{"formula": "GaPd2SrAs", "sg": "P4/nmm", "xc": "r2SCAN", "minimum palladium–arsenic bond distance d_min [angstrom]": 2.53, "minimum palladium–gallium bond distance d_min [angstrom]": 2.55, "minimum strontium–arsenic bond distance d_min [angstrom]": 3.27}
{"formula": "ULiKSe3", "sg": "P2_1/m", "xc": "r2SCAN+rVV10", "minimum lithium–selenium bond distance d_min [angstrom]": 2.53, "minimum uranium–selenium bond distance d_min [angstrom]": 2.75, "minimum potassium–selenium bond distance d_min [angstrom]": 3.37}
{"formula": "C10H6F4O4", "sg": "P2_1/c", "xc": "r2SCAN+rVV10", "minimum carbon–hydrogen bond distance d_min [angstrom]": 1.09, "minimum carbon–oxygen bond distance d_min [angstrom]": 1.21, "minimum carbon–fluorine bond distance d_min [angstrom]": 1.33, "shortest C–C bond length [angstrom]": 1.38}
{"formula": "Ga4Zn5", "sg": "I4/mmm", "xc": "r2SCAN", "shortest Ga–Ga bond length [angstrom]": 2.53, "shortest Zn–Zn bond length [angstrom]": 2.53}
{"formula": "AlBe2Zr2", "sg": "P4/mbm", "xc": "r2SCAN", "shortest Be–Be bond length [angstrom]": 2.20, "minimum beryllium–aluminum bond distance d_min [angstrom]": 2.53, "minimum zirconium–beryllium bond distance d_min [angstrom]": 2.70}
{"formula": "Na2Mg2(C2O4)3·2H2O", "sg": "P2_1/c", "xc": "r2SCAN+rVV10", "minimum hydrogen–oxygen bond distance d_min [angstrom]": 0.98, "minimum carbon–oxygen bond distance d_min [angstrom]": 1.25, "minimum magnesium–oxygen bond distance d_min [angstrom]": 2.04, "minimum sodium–oxygen bond distance d_min [angstrom]": 2.29}
{"formula": "GaNiLa2Si2", "sg": "Imm2", "xc": "r2SCAN", "minimum nickel–silicon bond distance d_min [angstrom]": 2.31, "minimum gallium–silicon bond distance d_min [angstrom]": 2.47, "minimum lanthanum–silicon bond distance d_min [angstrom]": 3.10, "minimum lanthanum–nickel bond distance d_min [angstrom]": 3.11}
{"formula": "RuTiZr", "sg": "Cmcm", "xc": "r2SCAN", "minimum titanium–ruthenium bond distance d_min [angstrom]": 2.62, "minimum zirconium–ruthenium bond distance d_min [angstrom]": 2.81}
{"formula": "Mg4TiAu5", "sg": "Pmmm", "xc": "r2SCAN", "minimum magnesium–gold bond distance d_min [angstrom]": 2.80, "minimum titanium–gold bond distance d_min [angstrom]": 2.81}
{"formula": "TlMnNpCl6", "sg": "P-31c", "xc": "r2SCAN+U+rVV10", "minimum manganese–chlorine bond distance d_min [angstrom]": 2.55, "minimum neptunium–chlorine bond distance d_min [angstrom]": 2.74, "minimum thallium–chlorine bond distance d_min [angstrom]": 3.15}
{"formula": "HgKSb", "sg": "P6_3/mmc", "xc": "r2SCAN+rVV10", "minimum mercury–antimony bond distance d_min [angstrom]": 2.78, "minimum potassium–mercury bond distance d_min [angstrom]": 3.73}
{"formula": "Co2PbCs3F9", "sg": "P-3m1", "xc": "r2SCAN+U", "minimum cobalt–fluorine bond distance d_min [angstrom]": 2.05, "minimum lead–fluorine bond distance d_min [angstrom]": 2.44, "minimum cesium–fluorine bond distance d_min [angstrom]": 3.07}
{"formula": "Ni2AgSe3", "sg": "P-3m1", "xc": "r2SCAN", "minimum nickel–selenium bond distance d_min [angstrom]": 2.30, "minimum silver–nickel bond distance d_min [angstrom]": 2.71}
{"formula": "MnRbPS4", "sg": "I4/mcm", "xc": "r2SCAN+rVV10", "minimum phosphorus–sulfur bond distance d_min [angstrom]": 2.06, "minimum manganese–sulfur bond distance d_min [angstrom]": 2.45, "minimum rubidium–sulfur bond distance d_min [angstrom]": 3.43}
{"formula": "WYbRa2O6", "sg": "Fm-3m", "xc": "r2SCAN+U", "minimum tungsten–oxygen bond distance d_min [angstrom]": 1.96, "minimum ytterbium–oxygen bond distance d_min [angstrom]": 2.28, "minimum radium–oxygen bond distance d_min [angstrom]": 3.00}
{"formula": "Na3Bi3PaTe8", "sg": "R-3m", "xc": "r2SCAN+rVV10", "minimum protactinium–tellurium bond distance d_min [angstrom]": 3.12, "minimum bismuth–tellurium bond distance d_min [angstrom]": 3.14, "minimum sodium–tellurium bond distance d_min [angstrom]": 3.22}
{"formula": "Zn2PdHf", "sg": "F-43m", "xc": "r2SCAN", "minimum hafnium–palladium bond distance d_min [angstrom]": 2.74, "minimum hafnium–zinc bond distance d_min [angstrom]": 2.74, "minimum palladium–zinc bond distance d_min [angstrom]": 2.74}
{"formula": "YCo2Zn5", "sg": "Immm", "xc": "r2SCAN", "minimum cobalt–zinc bond distance d_min [angstrom]": 2.41, "minimum yttrium–cobalt bond distance d_min [angstrom]": 2.94}
{"formula": "In5Se", "sg": "C2/m", "xc": "r2SCAN", "minimum indium–selenium bond distance d_min [angstrom]": 2.90, "shortest In–In bond length [angstrom]": 3.03}
{"formula": "TaTiSi", "sg": "Fddd", "xc": "r2SCAN", "shortest Si–Si bond length [angstrom]": 2.49, "minimum tantalum–silicon bond distance d_min [angstrom]": 2.62, "minimum titanium–silicon bond distance d_min [angstrom]": 2.63}
{"formula": "Ba3NpTi2O9", "sg": "P-3m1", "xc": "r2SCAN+U", "minimum titanium–oxygen bond distance d_min [angstrom]": 1.96, "minimum neptunium–oxygen bond distance d_min [angstrom]": 2.22, "minimum barium–oxygen bond distance d_min [angstrom]": 2.84}
{"formula": "Ca2AgSn", "sg": "P4/mmm", "xc": "r2SCAN", "minimum calcium–silver bond distance d_min [angstrom]": 3.26, "minimum calcium–tin bond distance d_min [angstrom]": 3.26}
{"formula": "CaZnNp2O8", "sg": "Cmmm", "xc": "r2SCAN", "minimum neptunium–oxygen bond distance d_min [angstrom]": 1.93, "minimum zinc–oxygen bond distance d_min [angstrom]": 2.13, "minimum calcium–oxygen bond distance d_min [angstrom]": 2.25}
{"formula": "K2UMoO12I2", "sg": "P2_1/c", "xc": "r2SCAN", "minimum molybdenum–oxygen bond distance d_min [angstrom]": 1.72, "minimum iodine–oxygen bond distance d_min [angstrom]": 1.79, "minimum uranium–oxygen bond distance d_min [angstrom]": 1.79, "minimum potassium–oxygen bond distance d_min [angstrom]": 2.69}